Simulation summary

LuPtAs [P6₃/mmc, hexagonal], r²SCAN geometry | LAK + Boltzmann transport with a constant relaxation time (remark: the same calculation in r2SCAN missed its lab check on Hall coefficients for a constant mean free path; so anisotropic that a polycrystal's value can lie far from the mean) | ordinary low-field Hall coefficient RH for B ∥ a at 295 K (negative for electrons) -3.96 ×10⁻¹⁰ m³/C | low-field ordinary Hall coeff. (295 K, B ∥ c, n-type negative) 25.9 ×10⁻¹⁰ m³/C | direction-averaged initial slope dρ_H/dB of the ordinary Hall resistivity at 295 K (negative if electron-like) 5.98 ×10⁻¹⁰ m³/C
Ni₂GeP [Pbcm, orthorhombic], structure relaxed with r2SCAN, axes chosen so that a > b > c | r2SCAN + Boltzmann transport with a constant mean free path (remark: this method missed its lab check; the bands' parts of the mean Hall coefficient nearly cancel, so unequal scattering could change even its sign) | ordinary low-field Hall coefficient RH for B ∥ a at 295 K (negative for electrons) 1.48 ×10⁻¹⁰ m³/C | low-field ordinary Hall constant at 295 K for a field applied along the b direction (positive if hole-like) 0.602 ×10⁻¹⁰ m³/C | low-field ordinary Hall coeff. (295 K, B ∥ c, n-type negative) -1.37 ×10⁻¹⁰ m³/C | direction-averaged initial slope dρ_H/dB of the ordinary Hall resistivity at 295 K (negative if electron-like) 0.236 ×10⁻¹⁰ m³/C
La2Ir3Ge5 [Ibam], r2SCAN structure, axes c < a < b | r2SCAN + Boltzmann transport with a constant mean free path (remark: this method missed its lab check; the bands' parts of the mean Hall coefficient nearly cancel, so unequal scattering could change even its sign) | ordinary low-field Hall coefficient RH for B ∥ a at 295 K (negative for electrons) 3.54 ×10⁻¹⁰ m³/C | low-field ordinary Hall constant at 295 K for a field applied along the b direction (positive if hole-like) -3.68 ×10⁻¹⁰ m³/C | low-field ordinary Hall coeff. (295 K, B ∥ c, n-type negative) 11.0 ×10⁻¹⁰ m³/C | direction-averaged initial slope dρ_H/dB of the ordinary Hall resistivity at 295 K (negative if electron-like) 3.61 ×10⁻¹⁰ m³/C
LaPd₂Sb₂ [P4/nmm, tetragonal], r²SCAN geometry | r2SCAN + spin-orbit coupling + Boltzmann transport with a constant mean free path (remark: the same calculation in r2SCAN missed its lab check) | ordinary low-field Hall coefficient RH for B ∥ a at 295 K (negative for electrons) 4.17 ×10⁻¹⁰ m³/C | low-field ordinary Hall coeff. (295 K, B ∥ c, n-type negative) -0.800 ×10⁻¹⁰ m³/C | direction-averaged initial slope dρ_H/dB of the ordinary Hall resistivity at 295 K (negative if electron-like) 2.52 ×10⁻¹⁰ m³/C
IrIn3 [Pnma], r2SCAN structure, axes c < a < b | r2SCAN + spin-orbit coupling + Boltzmann transport with a constant mean free path (remark: the same calculation in r2SCAN missed its lab check) | ordinary low-field Hall coefficient RH for B ∥ a at 295 K (negative for electrons) 0.357 ×10⁻¹⁰ m³/C | low-field ordinary Hall constant at 295 K for a field applied along the b direction (positive if hole-like) 2.40 ×10⁻¹⁰ m³/C | low-field ordinary Hall coeff. (295 K, B ∥ c, n-type negative) 3.98 ×10⁻¹⁰ m³/C | direction-averaged initial slope dρ_H/dB of the ordinary Hall resistivity at 295 K (negative if electron-like) 2.24 ×10⁻¹⁰ m³/C
iridium ditelluride (IrTe₂) [C2/m, monoclinic], r²SCAN geometry, b < c < a setting | PBEsol + Boltzmann transport with a constant mean free path (remark: the same calculation in r2SCAN missed its lab check; so anisotropic that a polycrystal's value can lie far from the mean) | direction-averaged initial slope dρ_H/dB of the ordinary Hall resistivity at 295 K (negative if electron-like) -3.75 ×10⁻¹⁰ m³/C
SrPtGe [P2₁3, cubic], r²SCAN geometry | r2SCAN + Boltzmann transport with a constant relaxation time (remark: this method missed its lab check on Hall coefficients for a constant mean free path) | low-field Hall coefficient R0 at T = 295 K 12.4 ×10⁻¹⁰ m³/C
A15 Nb3Os [Pm-3n], r2SCAN structure | HSE06 + Boltzmann transport with a constant relaxation time (remark: the same calculation in r2SCAN missed its lab check on Hall coefficients for a constant mean free path) | low-field Hall coefficient R0 at T = 295 K -0.187 ×10⁻¹⁰ m³/C
lanthanum nickel borocarbide (LaNi₂B₂C) [I4/mmm, tetragonal], r²SCAN geometry | r2SCAN + spin-orbit coupling + Boltzmann transport with a constant relaxation time (remark: the same calculation in r2SCAN missed its lab check on Hall coefficients for a constant mean free path; a component's sign depends on the scattering that is assumed) | ordinary low-field Hall coefficient RH for B ∥ a at 295 K (negative for electrons) -0.947 ×10⁻¹⁰ m³/C | low-field ordinary Hall coeff. (295 K, B ∥ c, n-type negative) -0.269 ×10⁻¹⁰ m³/C | direction-averaged initial slope dρ_H/dB of the ordinary Hall resistivity at 295 K (negative if electron-like) -0.721 ×10⁻¹⁰ m³/C
hafnium diantimonide (HfSb₂) [P4/nmm, tetragonal], r²SCAN geometry | PBEsol + Boltzmann transport with a constant mean free path (remark: the same calculation in r2SCAN missed its lab check; may not be converged; so anisotropic that a polycrystal's value can lie far from the mean) | ordinary low-field Hall coefficient RH for B ∥ a at 295 K (negative for electrons) 3.27 ×10⁻¹⁰ m³/C | low-field ordinary Hall coeff. (295 K, B ∥ c, n-type negative) 2.28 ×10⁻¹⁰ m³/C | direction-averaged initial slope dρ_H/dB of the ordinary Hall resistivity at 295 K (negative if electron-like) 2.94 ×10⁻¹⁰ m³/C
Mg₃Pd [P6₃cm, hexagonal], r²SCAN geometry | PBEsol + Boltzmann transport with a constant relaxation time (remark: the same calculation in r2SCAN missed its lab check on Hall coefficients for a constant mean free path) | ordinary low-field Hall coefficient RH for B ∥ a at 295 K (negative for electrons) 1.82 ×10⁻¹⁰ m³/C | low-field ordinary Hall coeff. (295 K, B ∥ c, n-type negative) -0.197 ×10⁻¹⁰ m³/C | direction-averaged initial slope dρ_H/dB of the ordinary Hall resistivity at 295 K (negative if electron-like) 1.15 ×10⁻¹⁰ m³/C
Hg₂Cd [I4/mmm, tetragonal], r²SCAN geometry | PBEsol + Boltzmann transport with a constant relaxation time (remark: the same calculation in r2SCAN missed its lab check on Hall coefficients for a constant mean free path; the lattice has imaginary phonons at 295 K in one or more functionals; the mean Hall coefficient's sign depends on the scattering that is assumed) | ordinary low-field Hall coefficient RH for B ∥ a at 295 K (negative for electrons) -0.443 ×10⁻¹⁰ m³/C | low-field ordinary Hall coeff. (295 K, B ∥ c, n-type negative) 0.028 ×10⁻¹⁰ m³/C | direction-averaged initial slope dρ_H/dB of the ordinary Hall resistivity at 295 K (negative if electron-like) -0.286 ×10⁻¹⁰ m³/C